First-principles data

We ran MACE-MPA-0 (machine-learned potential) on Ag2PbBr4 [C2/m, #12] and found that its volume is 35 Å³/atom.
We ran HSE06 on a neutral Br-on-Sb antisite in Ca3SbBr3 [Pm-3m] (28-atom cell) (remark: doubtful) and found that its net spin moment of the cell is 0.249 μB and its largest spin moment on one atom is 0.009 μB.
We ran r2SCAN on the (11-20) surface of In5N3P2 [R3m] (7.5 Å film) and found that its surface energy is 0.7 J/m2.
When a neutral Bi-on-In antisite in MgIn2Bi [P4/mmm] (32-atom cell) is calculated with r²SCAN+D4+SOC, the density of states within about 0.4 eV of the Fermi level is 0.409 states/eV per atom.
When a neutral Mo vacancy in a sheet of HfMo2O8 (33-atom cell) is calculated with WC (remark: doubtful), the electron affinity is 6.9 eV.
When a film, in (11-20) orientation, of HfAgZn (ca. 9 Å thick, outermost silver exchanged for gold) is calculated with PBEsol, the work function is 4.7 eV.
We ran rMGGAC on Li3PSe4 (lithium tetraselenophosphate) [I-42m, #121] and found that its median energy of the optical transitions is 7.493 eV.
When Sr2H2BrI [P4mm, #99] is calculated with HISS, the theoretical widest gap near the Fermi level is 4.976 eV and the theoretical gap between filled and empty levels is 4.976 eV.
When the PbSnSTe(010) surface [P21/m, #11] (6.5 Å thick) is calculated with r2SCAN, the surface energy is 0.3 J/m2.
When the (010) surface of Ga2SeTe2 [Cc] (14.0 Å film) is calculated with HSE06, the ionization potential is 5.6 eV.
We ran PBEsol on the Zn4SSe3(11-20) surface [P3m1, #156] (5.9 Å thick) and found that its ionization potential is 6.0 eV.
When a Cr-on-Nb substitution in 2H-niobium diselenide [P63/mmc, #194] (1 out of 8) is calculated with rVV10 (remark: doubtful: the cells may be in different spin or electronic states, so their differences needn't come from the stated change), the density of states within about 0.4 eV of the Fermi level is 0.569 states/eV per atom, the spin polarisation near the Fermi level is -19.95 % and the net spin moment of the cell is 4.724 μB.
We ran r2SCAN on the Sc3GeN(100) surface [P4/mbm, #127] (12.2 Å thick) and found that its theoretical band gap is 0.0 eV.
We ran HISS on the HfCo6Ga5(010) surface [Cmmm, #65] (18.3 Å thick) and found that its magnetic moment is 0.7 μB/atom.
When Mo2C (dimolybdenum carbide) [P-31m, #162] is calculated with BEEF-vdW, the density of states within about 0.4 eV of the Fermi level is 0.677 states/eV per atom.
We ran HSEsol on the IrRhZnSi(110) surface [F-43m, #216] (10.4 Å thick) (remark: doubtful: it includes the strain energy of another functional's geometry) and found that its surface energy is 1.6 J/m2.
We ran revPBE0 on a neutral missing O atom in CsGeO6I [P312, #149] (27 atoms/cell) and found that its theoretical widest gap near the Fermi level is 4.566 eV and its theoretical gap between filled and empty levels is 4.566 eV.
We ran r2SCAN on a Br-on-I substitution in AlICl6 [P21, #4] (1 out of 6) (remark: doubtful: it includes the strain energy of another functional's geometry) and found that its substitution energy is 1.2 eV.
We ran rMS-RPBEl on the Sc3Ga2N5(010) surface [Immm, #71] (8.9 Å thick) (remark: doubtful: it includes the strain energy of another functional's geometry) and found that its surface energy is 0.8 J/m2.
We ran r2SCAN on a neutral missing As atom (site 1 of 3) in Sr2MgCu3As4 [P-4m2, #115] (40 atoms/cell) and found that its mean outward shift of the defect site's first shell of neighbours is 0.108 Å and its largest shift of a host atom is 0.161 Å.
We ran r2SCAN on RbIrTe2 [R-3m, #166] and found that its volume is 30 Å³/atom.
When the (010) surface of Zr2Ru3PdSi3 [Amm2] (10.9 Å film) is calculated with HSE06 (remark: doubtful: it includes the strain energy of another functional's geometry), the surface energy is 2.5 J/m2.
When the Mn2Rh3Sb(11-20) surface [P-3m1, #164] (8.7 Å thick) is calculated with r2SCAN, the magnetic moment is 1.6 μB/atom.
Measurements on Y2BiO2 (I4/mmm) find a = 3.873, c = 13.236 Å (ThCr2Si2 type, polycrystal, nominal O content x = 1.1, reductive, powder XRD Rietveld). We ran PBEsol on Y2BiO2 [I4/mmm] and found that its lattice constant a is 3.836 Å and its lattice constant c is 13.35 Å.
When the PuRu(110) surface [Pm-3m, #221] (9.4 Å thick) is calculated with PBEsol (remark: doubtful), the surface energy is 1.4 J/m2.
When a neutral missing S atom (site 2 of 3) in Mo3S3Se2Te [P1, #1] (36 atoms/cell) is calculated with HISS, the theoretical widest gap near the Fermi level is 0.971 eV and the theoretical gap between filled and empty levels is 0.971 eV.
When the NaSr3Sb2H(010) surface [Immm, #71] (12.2 Å thick) is calculated with r2SCAN, the surface energy is 0.7 J/m2.
We ran optPBE-vdW on the (101) surface of HfTi2Ge2 [P4/mbm] (12.2 Å film) and found that its theoretical band gap is 0.0 eV.
When a neutral Te vacancy (next to 3 Mo) in WMo3S4Te4 [Pmm2] (24-atom cell, from the pure elements) is calculated with r²SCAN+rVV10, the formation energy is 2.8 eV.
We ran TPSSh on a S-on-Mg substitution in MgC2 (magnesium acetylide) [P42/mnm, #136] (1 out of 16) and found that its theoretical widest gap near the Fermi level is 2.571 eV and its theoretical gap between filled and empty levels is 2.571 eV.
When the Pd8CuIn2(100) surface [C2/m, #12] (13.3 Å thick) is calculated with PBEsol, the surface energy is 1.6 J/m2.
When a neutral missing Br atom (14-fold site) in BaHBr2 [P2/m, #10] (32 atoms/cell) is calculated with PBEsol, the mean outward shift of the defect site's first shell of neighbours is -0.260 Å and the largest shift of a host atom is 1.172 Å.